DFT results

Neutral O in an interstitial position (O_i) in TaCrP (space group P31m) (simulation box of 27 atoms) was studied in DFT-r2SCAN, where its largest shift of a host atom equals 0.486 Å.

Y substituting for Th in ThCuAsO (space group P4/nmm) (1 in 8) was studied in DFT-r2SCAN, where its substitution energy equals 0.37 eV.

Au substituting for Pb in PbSe2 (space group I4/mcm) (1 in 8) was studied in SCAN+rVV10 (remark: doubtful: it includes the strain energy of another functional's geometry), where its substitution energy equals 1.95 eV.

Within TASK, GeSbSe3 (space group R-3) is found to have a hole mass (harmonic mean over directions) of 0.578 m_e.

A neutral W antisite on the Mo site (WMo) (14-fold site) in Ta3WMo2N4 (space group P4mm) (simulation box of 40 atoms) was studied in DFT-PBEsol, where its density of states within about 0.4 eV of the Fermi level equals 0.335 states/eV per atom.

Within DFT-r2SCAN, a (10-10) film of MgScCu2 (~11 Å thick, indexed on the ordered crystal's axes, outermost Cu replaced by Ag) is found to have a density of states within about 0.2 eV of the Fermi level of 0.687 states/eV per atom.

Mg4AgIn5 (space group P4/mmm) was studied in r2SCAN+SOC, where its calculated band gap equals 0.00 eV.

Within DFT-PBEsol, In replacing Ge (InGe) in Mg3Ge2 (space group P4_32_12) (1 out of 16) is found to have a density of states within about 0.4 eV of the Fermi level of 0.308 states/eV per atom.

pyrite-type SiN2 was studied in DFT-HSE06, where its volume equals 7.2 Å³/atom.

Sc2ZrPd3 (space group P4/mmm) was studied in optB88-vdW, where its density of states within about 0.2 eV of the Fermi level equals 0.881 states/eV per atom.

GaAl3P2Sb2 (space group Cm) was studied in DFT-HSE06, where its shortest distance between two atoms equals 2.369 Å.

Within DFT-PBEsol, a (111) film of Ti3Ga (thickness of about 9 Å, with substitution of the outermost Ga by Zn) is found to have a mean distance to the nearest neighbour of 2.738 Å, a height between the outermost atoms of 6.846 Å and a distance from a replaced site to the nearest atom of the rest of the film of 2.790 Å.

Within DFT-r2SCAN, a (100)-oriented V7Pt surface (space group I4/mmm) (6.3 Å thick layer) is found to have a mean distance to the nearest neighbour of 2.513 Å, a distance between the film's outermost nuclei of 4.241 Å and a shortest distance between two atoms of 2.457 Å.

Within GAM, a sheet of magnesium iodide (MgI2) (space group P3m1) (2-layer) is found to have a mean electron mass of 0.41 m_e.

A (10-10) film of La2PdAl6 (about 10 Å thick (on the ordered crystal's own axes), with Zn for the outermost Al) was studied in optB88-vdW, where its density of states within about 0.2 eV of the Fermi level equals 0.582 states/eV per atom.

TiNbMoCo (space group F-43m) was studied in DFT-HSE06, where its density of states within about 0.4 eV of the Fermi level equals 0.400 states/eV per atom.

Bi substituting for Hf (15-fold site) in Hf3AlN (space group Cmcm) (1 in 18) was studied in DFT-PBEsol, where its density of states within about 0.4 eV of the Fermi level equals 0.507 states/eV per atom.

a (10-10)-oriented Mn2Rh3Sb surface (space group P-3m1) (11.3 Å thick layer) was studied in MACE-MPA-0 (machine-learned potential), where its surface energy equals 1.67 J/m2.

Within DFT-r2SCAN, a neutral Ta interstitial in Ta4Nb2C3 (space group P31m) (27-atom cell) is found to have a largest shift of a host atom of 2.097 Å.

Within DFT-HSE06, Ti substituting for Ir in K2NaIrH6 (space group Fm-3m) (1 in 4) (remark: doubtful: it includes the strain energy of another functional's geometry) is found to have a substitution energy of 1.69 eV.

Within r2SCAN+D3(BJ)-ATM, a neutral vacant Ti site (VTi) (site 2 of 2) in Hf3Zr3Ti2N8 (space group Cm) (simulation box of 48 atoms) is found to have a density of states within about 0.4 eV of the Fermi level of 0.311 states/eV per atom.

A (100) film of TiIrAu (about 13 Å thick (on the ordered crystal's own axes)) was studied in DFT-HSE06, where its work function equals 4.69 eV.

Within DFT-HSE06, the (110) surface of Zn2SeTe (space group I-42d) (14.5 Å film) is found to have an ionization energy of 5.98 eV.

Within DFT-HSE06, a (110)-oriented Mg4ZnGa surface (space group P4/mmm) (4.6 Å thick layer) (remark: doubtful: it includes the strain energy of another functional's geometry) is found to have a surface energy of 0.71 J/m2.

In experiments on Al0.40Ga0.60As (alloy, F-43m), the band gap is 1.92 eV (film, 296 K, band-edge photoluminescence peak energy, composition by AES). Within DFT (LDA), the (100) surface of Ga3Al2As5 (space group I-4m2) (6.0 Å film) is found to have a calculated band gap of 0.28 eV.

Sb replacing Cu (SbCu) in Pt7Cu (space group Fm-3m) (1 out of 4) was studied in OFR2 (remark: doubtful: it includes the strain energy of another functional's geometry), where its substitution energy equals -0.29 eV.

Within MACE-MPA-0 (machine-learned potential), CoCu5Al (space group R3m) is found to have a lowest optical phonon at the zone centre (negative if imaginary) of 53.92 cm⁻¹.

Within DFT (LDA), the (100) surface of TiAlN (space group I-4m2) (4.2 Å film) is found to have a density of states within about 0.2 eV of the Fermi level of 0.830 states/eV per atom.

The (110) surface of MoNi2Cu (space group P4/mmm) (3.7 Å film) was studied in SevenNet-0 (machine-learned potential), where its surface energy equals 2.04 J/m2.

TiMo2Si2C5 (space group R3m) was studied in rev-vdW-DF2, where its density of states within about 0.4 eV of the Fermi level equals 0.386 states/eV per atom.

a (110)-oriented La6Co2N surface (space group C2/m) (14.9 Å thick layer) was studied in DFT-HSE06, where its work function equals 2.51 eV.

a (110)-oriented Rh4Co surface (space group I4/m) (12.5 Å thick layer) was studied in HISS, where its calculated band gap equals 0.00 eV.